{"compound": "aqueous species Co(SO₄)(OH)(H₂O)₄⁻", "system": "octahedral, quartet, ligand bound by 1 sulfuryl O; ligand, in any protonation state: sulfate", "method": "ωB97M-V/SMD//B3LYP-D4 with no outer waters", "Wiberg bond order from Co to the ligand's sulfuryl O": 0.17, "Wiberg bond order from Co to hydroxide": 0.34, "lowest Wiberg bond order from Co to water": 0.12, "highest Wiberg bond order from Co to water": 0.14}
{"compound": "water-solvated [Co(SO₄)(H₂O)₅] complex", "system": "octahedral, quartet, ligand bound by 1 sulfuryl O; ligand, in any protonation state: sulfate", "method": "ωB97M-V/SMD//B3LYP-D4 with no outer waters", "Wiberg bond order from Co to the ligand's sulfuryl O": 0.20, "lowest Wiberg bond order from Co to water": 0.15, "highest Wiberg bond order from Co to water": 0.16}